DFT results

With PBEsol, we obtain for Pt3PdSi2Ge2 [Pm] ((1,1) superlattice) a mean Si–neighbor distance (8 nearest neighbors) of 2.640 angstrom and a mean Ge–neighbor distance (8 nearest neighbors) of 2.646 angstrom.